DFT results

At the HSE06 on r2SCAN geometries level, an O atom (bonded to 2 Ga and 1 Zn at 1.86 to 2.04 Å) in a-InGaZnO4 (cooling rate 3 K/ps) (pristine structure from quench run 5) (remark: such values missed their lab check; a learned potential made the glass) shows a ¹⁷O quadrupole coupling C_Q (eQV_zz/h) of -4.69 MHz.